DFT results

With r²SCAN, we obtain for Bi on Ge's site next to interstitial H in diamond-cubic Ge in Fd-3m (at the measured lattice, charge 0) (remark: such values missed their lab check; one k-point can split like atoms by about 0.3 eV) an initial-state contribution to the Ge 2p XPS binding-energy shift from the pristine crystal, averaged over 3 atoms 6.1 Å from the defect centre of -0.13 eV.